Calculated properties

| compound | space group | system | method | remark | result |
|---|---|---|---|---|---|
| a 2-atom Nb cluster on bare TiN(100) | - | lowest form found, unreacted with the surface | RPBE | the same calculation in r2SCAN+rVV10 missed its lab check | average adatom–adatom binding energy per atom of the cluster, isolated-adatom reference (positive = attractive) 1.35 eV; adatom detachment energy (one atom, final state an isolated adatom) 2.69 eV; energy per atom relative to the bulk metal 2.20 eV; mean adsorption energy per atom relative to free atoms (positive = exothermic) 4.18 eV |
| the reaction Ir(EtCp)(cod)* + H* → Ir(cod)* + EtCpH* on Al/Ir-terminated IrAl(110) | - | EtCpH: 1-ethylcyclopentadiene, cod: 1,5-cyclooctadiene | harmonic transition-state theory on r²SCAN+rVV10//rev-vdW-DF2 | the same calculation in rev-vdW-DF2 missed its lab check on barriers; the path may rise further; a lower path, on which other bonds change too, may exist; only an estimate, as no saddle converged | log₁₀(k1/s⁻¹), forward step, per site with θ = 1 for each adsorbed reactant, T = 200 °C -4.8; log₁₀(k1/s⁻¹), forward step, per site with θ = 1 for each adsorbed reactant, T = 300 °C -1.7; log₁₀(k1/s⁻¹), forward step, per site with θ = 1 for each adsorbed reactant, T = 400 °C 0.5; log10 of the reverse rate constant in s⁻¹ at 300 °C, per site at unit coverages -19.7 |
| bare Cu(111) | - | full inhibitor layer of trimethylamine (bound by NMe3 → C3H8N* + ½ H2), 1.48 nm² cell, 2.7 molecules per nm² | r²SCAN+rVV10 | the full layer is unfavourable at 200 °C and 100 Pa; this layer may not form | largest pinhole diameter after desorption of the least strongly bound molecule 5.8 Å; fractional surface coverage by the molecules' van der Waals spheres 0.75; largest pinhole diameter 2.1 Å; mean molecular height above the surface, measured to the topmost atom 4.0 Å |
| amorphous CaMgSi2O6 | - | reaction Ca-O + H2O → Ca-OH + H-O of one molecule with one Ca-O bond, at one 2.27 Å bond picked as typical, with the attacked Ca bonded to 6 O, and the leaving O to 1 Si and 2 Ca at angles of 117° and 135° to the bond | rev-vdW-DF2 on r²SCAN+rVV10 geometries | not checked against measurements; a learned potential made the glass; other bonds change too; the search is unsure in glasses with a metal | pre-reactive complex energy relative to the separated reactants (free molecule and empty glass) -0.53 eV |
| Nb(110) with a terrace Cl coverage of 0.8 nm⁻² | - | etch step *NbO + *Cl → NbOCl(g) (the Nb is an adatom, and takes Cl from the terrace), simulation cell with a 1.23 nm² cross-section parallel to the surface | RPBE//r²SCAN+rVV10 | not checked against measurements; its electronic state is in doubt | reaction energy with the adsorbed products as the final state 0.24 eV; reaction energy to the adsorbed product in its most stable configuration found -0.10 eV |
| Σ43 (335)[1-10] symmetric tilt grain boundary in CsCl-type NiAl | - | - | RPBE | not checked against measurements; a lower structure may exist; the cut leaves faces that lie above the crystal's plain ones; may depend on the cell's size | work of separation per unit area 3.01 J m⁻² |
| MgO | Fm-3m | interstitial C, in the lowest form on its migration path | HSE | the supercell may bias an open shell's anisotropy; not checked against measurements | lowest eigenvalue of the elastic dipole tensor in charge state 0 (positive for lattice expansion) 15.8 eV; P2 (q = 0), elastic dipole tensor eigenvalue with P1 ≤ P2 ≤ P3 (positive for expansion) 15.8 eV; largest principal value of the elastic dipole tensor in charge state 0 (positive for lattice expansion) 24.5 eV |
| AlF3 adsorbed on Al-terminated RuAl(100) | - | - | detailed balance with unit sticking on rev-vdW-DF2 | this method missed its lab check on binding energies | log10(k_des/s⁻¹) at 200 °C -11.1; log10(k_des/s⁻¹) at 300 °C -6.2; log10(k_des/s⁻¹) at 400 °C -2.8 |
| interstitially incorporated O2 molecule in amorphous indium-zinc oxide (In:Zn molar ratio of 5:1) | - | at a site beside a void where it rests at charge 0 as a triplet O2 molecule, with O bonded to In at 2.37 Å, In at 2.44 Å, and O bonded to no metal | r²SCAN | a learned potential made the glass; not checked against measurements, and a related check on crystals missed; one site in one model; in a larger cell the conduction band may take its electrons; includes a lasting rearrangement of the glass | E_CBM - E(0/-) 0.05 eV; E_CBM - E(-/2-) -0.21 eV |
| wurtzite AlN with 16.7% In on the cation sublattice | - | (0001) film, in-plane biaxial strain -1%, a single quasi-random Al40In8N48 configuration | r²SCAN+rVV10 | - | unit-cell volume per cation site 21.91 Å³; ratio of lattice constants c/a 1.634; internal parameter u averaged over the cell 0.3777; mean biaxial stress (tension positive) -4.6 GPa |
| 4H-silicon carbide | - | silicon monovacancy neighboring an interstitial hydrogen atom (V_Si–H_i), 4H polytype, charge 0, spin 3/2, on the hexagonal site of Si, about C3v symmetry, nucleus: C with 3 Si at 1.84 to 1.85 Å, with the most spin, mean of 3 alike | DD-PBE0 on HSE06 geometries | a state with opposed spins is lower; not HSE06's ground state | ¹³C Fermi contact term a 30.3 MHz; b(¹³C) (where A∥ = a + 2b) 21.0 MHz; net spin within the atom's Voronoi cell 0.717 electrons |
| NH2⁺ + MoOCl + 2e⁻ fragmentation channel of gas-phase MoOCl(NH2) under electron impact | - | - | PBE0-D3(BJ)//ωB97X-D3(BJ) | not checked against measurements; a ground state's spin is unsure | thermochemical threshold at 0 K 14.74 eV |
| amorphous Al2O3 with 7.2×10¹⁴ OH/cm² | - | MoOCl4 adsorbed on a full inhibitor layer of butylphosphonic acid (bound by BuPO3H2 + OH* → PC4H10O3* + H2O; 5.4 per nm²), supercell area 1.11 nm², p_gas = 10 Pa | transition-state theory on r²SCAN+rVV10 | not checked against measurements; one patch of a glass that a learned potential made; the reference layer relaxed to a lower form; the slab has a lower form; with estimated vibrations | log₁₀ of the equilibrium fractional surface coverage of the undissociated molecule at 400 °C, reactions excluded -10.0 |
| N(CH3)2 adsorbed on Si-terminated tetragonal MoSi2(112) precovered with 15.7 Si per nm² | - | 1.65 nm² cell | optB88-vdW//rev-vdW-DF2 | the same calculation in rev-vdW-DF2 missed its lab check on clean surfaces; the surface itself rearranges; the layer rearranges into a lower form than its reference; the search may have missed a lower arrangement of the layer; the layer is metastable; the clean surface's cell may differ in width | change in E_ads with respect to the pristine surface (positive = less strongly bound) -0.82 eV |
| amorphous Si3N4 surface with 4.3 NH2 nm⁻² and 4.3 NH nm⁻² | - | reaction [C5H7O2]* + Mo(NMe2)4 → NMe2* + [C5H7O2]Mo(NMe2)3 (Mo(NMe2)4 = tetrakis(dimethylamido)molybdenum) at a full inhibitor layer of acetylacetone (enol) (bound by Hacac + NH2* → C5H7O2* + NH3; 3.4 per nm²), supercell area 1.16 nm², p_gas = 10 Pa | transition-state theory on HSE06-D3(BJ)//r²SCAN+rVV10 | not checked against measurements; from a constrained structure, not a true saddle; its edge-sharing tetrahedra may be unusually reactive; one patch of a glass that a learned potential made; the final products' energy is unknown; the slab has a lower form; with estimated vibrations | log10 of the net rate per site in s⁻¹ at 150 °C, for this reaction in the absence of competing ones -65.7; log10 of the net rate per site in s⁻¹ at 250 °C, for this reaction in the absence of competing ones -53.7; log10 of the net rate per site in s⁻¹ at 350 °C, for this reaction in the absence of competing ones -45.5 |
| oxygen vacancy with 2 incorporated hydrogen atoms near the interface of amorphous HfO2 on amorphous InGa3Zn2O8 | - | 2.5 angstroms inside the InGa3Zn2O8 (amorphous) from interface 1 | r²SCAN | one site in one model; one charge is only metastable; includes a wider rearrangement of the stack; the same calculation in HSE06 missed its lab check | trap energy ET − EV for the +2/+1 transition, with respect to the a-InGa3Zn2O8 valence band 3.35 eV; trap energy ET − EV for the +2/0 transition, with respect to the a-InGa3Zn2O8 valence band 2.73 eV |
| (Ca, W)-codoped t-ZrO2 (P42/nmc) with dopants on 6.25% and 6.25% of cation sites, respectively | - | zero pressure, one Zr28Ca2W2O64 SQS | r²SCAN+rVV10 | - | mean BEC of Ca 2.54 e; mean BEC of Zr 5.45 e; mean BEC of W 6.65 e; mean BEC of O -2.67 e |
| polar o-HfO2 with 25% of the cations replaced by Zr | - | stress-free, single Hf24Zr8O64 special quasirandom structure, lowest-barrier path found without constraints for polarization reversal in 32 formula units | LDA | not checked against measurements | polarisation switching barrier 58.3 meV per formula unit |
| a-In–Ga–Zn–O with cation ratio In:Ga:Zn = 2:1:2 | - | O atom (bonded to 2 In and 1 Zn; 2.96 Å from the defect) at interstitial H (charge -1; as H on metal; nearest metals In at 1.9 Å, In at 2.0 Å, Zn at 3.1 Å, Zn at 3.3 Å and Zn at 3.5 Å) | r²SCAN | such values missed their lab check; a learned potential made the glass; usually not the lowest form at this charge; includes a lasting rearrangement of the glass | ¹⁷O quadrupolar coupling constant C_Q 5.50 MHz; quadrupolar asymmetry 0.35 |
| a-In–Ga–Zn–O with cation ratio In:Ga:Zn = 3:1:2 | - | In atom (bonded to 6 O; 3.56 Å from the defect) at an O vacancy (charge 0; the missing O was bonded to 3 In and 1 Zn; nearest metals Zn at 1.5 Å, In at 2.0 Å, In at 2.4 Å, In at 2.7 Å and In at 3.4 Å) | r²SCAN | not checked against measurements; a learned potential made the glass; includes a lasting rearrangement of the glass; with the core hole its sign may differ | initial-state In 1s core-level binding energy shift relative to the In average in the defect-free film 0.05 eV; In 1s binding energy shift in the initial-state approximation, relative to the same atom without the defect -0.11 eV |
| diamond cubic silicon | Fd-3m | carbon substitutional (C_Si), defect conc. 1E20/cm³, charge 0 | HSE06 (partly with r²SCAN force constants) + T-matrix and Boltzmann transport | the same calculation in r2SCAN missed its lab check | lattice thermal conductivity at room temperature with defect scattering from the mass difference only 155 W m-1 K-1; κ_lat at room temperature with the defect modeled as a pure force-constant perturbation 133 W m-1 K-1 |
| Ge(100)-(2×1), with one SH and one H on each dimer, and every SH on the same side of the row | - | recoil ejection of Ge(SH) from the surface, Ge(SH) with 3 Ge-Ge bonds to the surface given 6.926 eV of translational energy straight out along the normal, its Ge starting 2.38 Å under the highest atom, single run in a 1.28 nm² cell at 0 K | r²SCAN molecular dynamics | - | potential energy gain after 16.19 fs 0.87 eV; potential energy gain after 31.59 fs 2.25 eV; potential energy gain after 51.39 fs 3.54 eV; potential energy gain after 73.39 fs 4.20 eV; potential energy gain after 101.99 fs 4.37 eV; potential energy gain after 134.12 fs 4.70 eV |
| SiO2/Ge(001) interface | - | Si atom (bonded to 4 O at 1.61 to 1.63 Å; 4.7 Å into the amorphous SiO2 from the interface) in a stack | PBEsol ΔSCF on HSE06 geometries | atoms' shifts narrowly missed their lab check; one small model of the interface; the frozen core made Si's shifts 12% too large in test molecules | Si 2p core-electron binding energy shift (ΔCEBE), with the a-SiO2 interior average set to zero 0.22 eV; Si 2p binding energy shift without final-state screening, measured from the average line inside the amorphous SiO2 0.23 eV; final-state contribution to the Si 2p core-level shift relative to the mean line inside the amorphous SiO2 -0.01 eV |
| wurtzite aluminum nitride | P63mc | interstitial magnesium atom (Mg_i), charge state +2 | HSE | - | minimum principal value of the onsite force-constant tensor Φii of the magnesium atom 16.3 eV/Å²; intermediate principal on-site spring constant k_mid of magnesium 22.6 eV/Å²; on-site spring constant k_max of magnesium in the direction of greatest stiffness 22.6 eV/Å² |